crystal	space group	case	functional	remark	result	measured
C on P's site in free-standing monolayer phosphorene	-	-	r2SCAN+rVV10 + spin-orbit coupling	such values missed their lab check	(1-/0) charge transition level above the VBM 0.76 eV; (1-/0) charge transition level below the CBM 0.27 eV; charge-state transition energy E(0/-1) on the absolute vacuum scale -4.43 eV	-
B₄C	Cm	Ni interstitial	r2SCAN with HSE06 band edges	a lower state may be missing; less sure for a partly filled d or f shell; a charge may not be stable; the host's gap may be too narrow	(1+/2+) charge transition level above the VBM 0.18 eV; (1+/2+) charge transition level below the CBM 3.62 eV; (2-/0) charge transition level above the VBM 3.73 eV; (2-/0) charge transition level below the CBM 0.06 eV	-
nitrogen-on-oxygen substitutional defect in amorphous indium-gallium-zinc oxide (In:Ga:Zn molar ratio of 2:1:3)	-	oxygen site, original nearest neighbors: Zn 1.89 Å, In 2.05 Å, In 2.12 Å	hybrid DFT (HSE06)	a learned potential made the glass; not checked against measurements, and a related check on crystals missed; one site in one model	(1-/1+) charge transition level above the VBM 1.83 eV	-
ordered Ga₀.₁₂₅Al₀.₈₇₅N	Cm	Ti interstitial, atomically ordered alloy	r2SCAN with HSE06 band edges	a lower state may be missing; less sure for a partly filled d or f shell; a charge may not be stable; the host's gap may be too narrow	(1-/0) charge transition level above the VBM 4.68 eV; (1-/0) charge transition level below the CBM 0.54 eV; (2-/1-) charge transition level above the VBM 4.82 eV; (2-/1-) charge transition level below the CBM 0.41 eV	-
a vacancy of O beside a vacancy of O in the same plane in free-standing monolayer SnO	-	-	r2SCAN+rVV10	an unsure charge correction; such values missed their lab check	(1+/2+) charge transition level above the VBM 0.77 eV; (1+/2+) charge transition level below the CBM 2.65 eV; charge-state transition energy E(+2/+1) on the absolute vacuum scale -5.08 eV	-
zinc-blende CdS	-	O-on-S substitution	DD-RSH-CAM	-	(0/2+) charge transition level above the VBM 0.33 eV; (0/2+) charge transition level below the CBM 2.35 eV	-
Na on W's site in free-standing monolayer 2H-WS2	-	-	r2SCAN+rVV10 + spin-orbit coupling	such values missed their lab check	(0/1+) charge transition level above the VBM -0.15 eV; (0/1+) charge transition level below the CBM 1.86 eV; charge-state transition energy E(+1/0) on the absolute vacuum scale -5.88 eV; (1-/0) charge transition level above the VBM 0.83 eV; (1-/0) charge transition level below the CBM 0.88 eV; charge-state transition energy E(0/-1) on the absolute vacuum scale -4.90 eV	-
monoclinic HfO₂	-	Ta-on-Hf substitution, global-minimum configuration found for each charge state	hybrid DFT (HSE06)	not checked against measurements	(1-/0) charge transition level above the VBM 5.18 eV; rate of change with pressure of ET − EV for the (0/-1) level 18 meV/GPa; rate of change with pressure of EC − ET for the (0/-1) level -17 meV/GPa	-
ordered Sc₀.₁₂₅Al₀.₈₇₅N	Cm	S-on-N substitution, ordered compound, not a random alloy, Wyckoff site 2a, 4 × Al at d_avg = 1.94 Å	r2SCAN with HSE06 band edges + a polaron self-interaction correction	the host's gap may be too narrow; this method missed its lab check	(0/1+) charge transition level above the VBM 4.91 eV; (0/1+) charge transition level below the CBM 0.44 eV	-
As on Se's site in free-standing monolayer 1T-ZrSe2	-	-	r2SCAN+rVV10 + spin-orbit coupling	a shallow level, mostly set by the cell's size; depends on the cell's size; one charge is never the lowest in HSE06 (negative U); such values missed their lab check	(1-/0) charge transition level above the VBM 0.18 eV; (1-/0) charge transition level below the CBM 0.51 eV; charge-state transition energy E(0/-1) on the absolute vacuum scale -5.66 eV	-
Mo_Te + V_Te pair on opposite faces of a free-standing 2H-MoTe₂ monolayer	-	-	hybrid DFT (HSE06)	such values missed their lab check	(1-/0) charge transition level above the VBM 1.00 eV; (1-/0) charge transition level below the CBM 0.57 eV; charge-state transition energy E(0/-1) on the absolute vacuum scale -4.22 eV; (2-/1-) charge transition level above the VBM 1.41 eV; (2-/1-) charge transition level below the CBM 0.16 eV; charge-state transition energy E(-1/-2) on the absolute vacuum scale -3.80 eV	-
bromine atom replacing selenium in a free-standing GaSe monolayer	-	-	r2SCAN+rVV10 + spin-orbit coupling	such values missed their lab check	(0/1+) charge transition level above the VBM 1.63 eV; (0/1+) charge transition level below the CBM 0.94 eV; charge-state transition energy E(+1/0) on the absolute vacuum scale -4.42 eV; (1-/0) charge transition level above the VBM 1.90 eV; (1-/0) charge transition level below the CBM 0.67 eV; charge-state transition energy E(0/-1) on the absolute vacuum scale -4.16 eV	-
nitrogen-on-oxygen substitutional defect in amorphous indium-gallium-zinc oxide (In:Ga:Zn molar ratio of 4:1:1)	-	at an O site with original In–O bond lengths of 2.08, 2.12 and 2.13 Å	hybrid DFT (HSE06)	a learned potential made the glass; not checked against measurements, and a related check on crystals missed; one site in one model	(1-/1+) charge transition level above the VBM 2.03 eV	-
Se_W defect in a free-standing 2H-WSe₂ monolayer	-	-	dielectric-dependent range-separated hybrid r2SCAN	such values missed their lab check	(0/1+) charge transition level above the VBM 0.47 eV; (0/1+) charge transition level below the CBM 2.10 eV; charge-state transition energy E(+1/0) on the absolute vacuum scale -5.29 eV; (1-/0) charge transition level above the VBM 1.57 eV; (1-/0) charge transition level below the CBM 1.01 eV; charge-state transition energy E(0/-1) on the absolute vacuum scale -4.20 eV	-
TiZrPb₂O₆	R3m	As interstitial	G0W0 from r2SCAN + r2SCAN relaxation energies	a lower state may be missing; an unsure finite-size correction; the host's gap is unsure; not converged with the cell's size; not checked against measurements	(3+/5+) charge transition level above the VBM 1.81 eV	-
Sn replacing one Se atom in isolated 1L puckered SnSe	-	-	r2SCAN+rVV10 + spin-orbit coupling	such values missed their lab check	(1-/0) charge transition level above the VBM 0.81 eV; (1-/0) charge transition level below the CBM 0.49 eV; charge-state transition energy E(0/-1) on the absolute vacuum scale -3.83 eV; (2-/1-) charge transition level above the VBM 1.22 eV; (2-/1-) charge transition level below the CBM 0.09 eV; charge-state transition energy E(-1/-2) on the absolute vacuum scale -3.43 eV	-
diamond (C)	-	defect pair of a Ge substitutional and an O substitutional, global-minimum configuration found for each charge state	DD-r2SCAN	-	(1-/0) charge transition level above the VBM 3.74 eV; rate of change with pressure of ET − EV for the (0/-1) level 10 meV/GPa; rate of change with pressure of EC − ET for the (0/-1) level -5 meV/GPa	-
Se-substitutional B in freestanding ML 1T-PtSe₂	-	-	r2SCAN+rVV10 + spin-orbit coupling	such values missed their lab check	(0/1+) charge transition level above the VBM -0.15 eV; (0/1+) charge transition level below the CBM 1.54 eV; charge-state transition energy E(+1/0) on the absolute vacuum scale -5.90 eV; (1-/0) charge transition level above the VBM 0.66 eV; (1-/0) charge transition level below the CBM 0.73 eV; charge-state transition energy E(0/-1) on the absolute vacuum scale -5.09 eV	-
ZnTe	F-43m	As on Te's site	hybrid DFT (HSE06)	spin-orbit coupling matters here, and is left out; may be too deep; not checked against measurements	(1-/0) charge transition level above the VBM 0.22 eV; (1-/0) charge transition level below the CBM 2.11 eV	ZnTe (F-43m): defect level above the valence band = 79 meV (for As, acceptor)
monoclinic ZrO₂	P2₁/c	defect pair of a Mg-on-Zr substitution and an O-site vacancy, global-minimum configuration found for each charge state	DFT (r2SCAN)	not checked against measurements	(1-/0) charge transition level above the VBM 3.54 eV; rate of change with pressure of ET − EV for the (0/-1) level 6 meV/GPa; rate of change with pressure of EC − ET for the (0/-1) level -5 meV/GPa	-
beta-Si₃N₄	-	Os-on-Si substitution, total magnetic moment 2 μB for q = +2 and 1 μB for q = +1	hybrid DFT (HSE06)	the spin is unsure	(1+/2+) charge transition level above the VBM 0.17 eV; (1+/2+) charge transition level below the CBM 5.59 eV	-
an extra Ge atom in amorphous Si3N4	-	mean over cells' lowest sites	HSE06 on r2SCAN geometries	not checked against measurements; a learned potential made the glass; the guest binds to a flaw of the glass in some cells; a charge between them is left out, as it didn't stay on the guest	(2+/4+) charge transition level above the VBM 0.37 eV	-
ZnGaInO₄	P2/m	defect pair of a W-on-In substitution and an O interstitial, cation-ordered structure, lowest-energy configuration for each charge state	DD-r2SCAN	not checked against measurements	(1+/3+) charge transition level above the VBM 1.94 eV; rate of change with pressure of ET − EV for the (+3/+1) level -19 meV/GPa; rate of change with pressure of EC − ET for the (+3/+1) level 42 meV/GPa	-
ordered Ge₀.₂₅Si₀.₇₅	P4̄m2	Be-on-Si substitution, ordered alloy, Wyckoff position 2g with 2 Si and 2 Ge neighbors at an average distance of 2.38 Å	hybrid DFT (HSE06)	may be too deep; this method missed its lab check	(1-/0) charge transition level above the VBM 0.14 eV; (1-/0) charge transition level below the CBM 0.78 eV; (2-/1-) charge transition level above the VBM 0.41 eV; (2-/1-) charge transition level below the CBM 0.51 eV	-